First-principles data

At the PBEsol on r²SCAN+rVV10 geometries level, TiO<sub>2</sub>:Zn (rutile, 2 Zn_Ti + 2 V_O in 8 f.u.) (most stable ordering identified (P1), optimized at zero stress, undistorted rutile axes labeled so that a ≤ b) (remark: this method missed its lab check; the rutile cell is probably only metastable) shows an optical dielectric constant ε<sub>opt</sub> (E ∥ a) of 5.68, a high-frequency dielectric constant along b of 5.66 and a clamped-ion dielectric constant in the c direction of 6.16.

At the PBEsol on r²SCAN+rVV10 geometries level, the Ca<sub>3</sub>Hf<sub>2</sub>O<sub>7</sub> member of the Ruddlesden-Popper homologous series ((001) film at 0% biaxial strain, space group Cmc21, the ideal Ruddlesden-Popper cell's axes a ≤ b) (remark: this method missed its lab check) shows an optical dielectric constant ε<sub>opt</sub> (E ∥ a) of 4.22, a high-frequency dielectric constant along b of 4.22 and a clamped-ion dielectric constant in the c direction of 4.14.

According to PBEsol, perovskite SrTiO3 with 1 Nb for Ti and 1 N for O in 4 formula units (lowest arrangement found, stress-free, space group P1, pseudocubic axes a ≤ b ≤ c) (remark: the same calculation in PBEsol on the r2SCAN+rVV10 structure missed its lab check) has an optical dielectric constant ε<sub>opt</sub> (E ∥ a) of 6.22, a high-frequency dielectric constant along b of 6.22 and a clamped-ion dielectric constant in the c direction of 6.39.

At the PBEsol on r²SCAN+rVV10 geometries level, a TiO<sub>2</sub>/SnO<sub>2</sub> superlattice (rutile phase, (001) stacking) (3 and 1 cation planes in turn, stress-free, space group Imma, the ideal rutile cell's axes a ≤ b) (remark: this method missed its lab check) shows an optical dielectric constant ε<sub>opt</sub> (E ∥ a) of 6.25, a high-frequency dielectric constant along b of 6.25 and a clamped-ion dielectric constant in the c direction of 7.30.

According to PBEsol on r²SCAN+rVV10 geometries, the Sr<sub>2</sub>TiO<sub>4</sub> member of the Ruddlesden-Popper homologous series ((001) film clamped to the lattice of SrVO3, space group I4/mmm, the ideal Ruddlesden-Popper cell's axes a ≤ b) (remark: this method missed its lab check) has an optical dielectric constant ε<sub>opt</sub> (E ∥ a) of 5.19, a high-frequency dielectric constant along b of 5.19 and a clamped-ion dielectric constant in the c direction of 4.79.

According to PBEsol on r²SCAN+rVV10 geometries, perovskite SrTiO3 with 2 Nb for Ti and 1 Sr vacancy in 8 formula units (lowest arrangement found, stress-free, space group P2, pseudocubic axes a ≤ b ≤ c) (remark: this method missed its lab check) has an optical dielectric constant ε<sub>opt</sub> (E ∥ a) of 6.08, a high-frequency dielectric constant along b of 6.11 and a clamped-ion dielectric constant in the c direction of 5.87.

At the PBEsol on r²SCAN+rVV10 geometries level, a coherent, periodic multilayer of rock-salt-type MgO and BeO with layers parallel to (110) (repeated bilayers of 2 and 1 cation planes, free of stress, P21/m symmetry, pseudocubic axes chosen so that a ≤ b) (remark: this method missed its lab check) shows an optical dielectric constant ε<sub>opt</sub> (E ∥ a) of 3.12, a high-frequency dielectric constant along b of 3.12 and a clamped-ion dielectric constant in the c direction of 3.14.

According to PBEsol, rutile-structured TiO<sub>2</sub> with N-for-O substitutions and O vacancies (2 and 1, respectively, per 8 f.u.) (zero-stress geometry, most favorable configuration found, SG Imm2, directions from the ideal rutile cell, a ≤ b) (remark: the same calculation in PBEsol on the r2SCAN+rVV10 structure missed its lab check) has an optical dielectric constant ε<sub>opt</sub> (E ∥ a) of 6.89, a high-frequency dielectric constant along b of 6.89 and a clamped-ion dielectric constant in the c direction of 8.39.

At the PBEsol on r²SCAN+rVV10 geometries level, a TiO<sub>2</sub>/ZrO<sub>2</sub> superlattice (rutile phase, (001) stacking) (1 and 3 cation planes in turn, stress-free, space group Cmmm, the ideal rutile cell's axes a ≤ b) (remark: this method missed its lab check) shows an optical dielectric constant ε<sub>opt</sub> (E ∥ a) of 5.51, a high-frequency dielectric constant along b of 5.51 and a clamped-ion dielectric constant in the c direction of 6.22.

At the PBEsol on r²SCAN+rVV10 geometries level, the rutile phase of TiO<sub>2</sub> ((100) film strained 50% of the way to the lattice of RuO2, space group Pnn2, the ideal rutile cell's axes) (remark: this method missed its lab check) shows an optical dielectric constant ε<sub>opt</sub> (E ∥ a) of 7.61, a high-frequency dielectric constant along b of 7.54 and a clamped-ion dielectric constant in the c direction of 8.63.

According to LDA, a rutile cell of 8 TiO<sub>2</sub> formula units with 1 Ti replaced with Al and 1 H inserted interstitially ((110) film, -2% biaxial misfit strain, most stable of the configurations tested, P1 phase, ideal rutile frame with a ≤ b) (remark: the same calculation in PBEsol on the r2SCAN+rVV10 structure missed its lab check) has an optical dielectric constant ε<sub>opt</sub> (E ∥ a) of 6.42, a high-frequency dielectric constant along b of 6.54 and a clamped-ion dielectric constant in the c direction of 7.39.

At the PBEsol on r²SCAN+rVV10 geometries level, a rutile cell of 16 TiO<sub>2</sub> formula units with 1 Ti replaced with Mg and 2 H inserted interstitially (lowest-energy configuration found, zero stress, space group P-1, axes of the ideal rutile cell with a ≤ b) (remark: this method missed its lab check; the rutile cell can't hold a distortion that may lower it) shows an optical dielectric constant ε<sub>opt</sub> (E ∥ a) of 6.61, a high-frequency dielectric constant along b of 6.70 and a clamped-ion dielectric constant in the c direction of 7.96.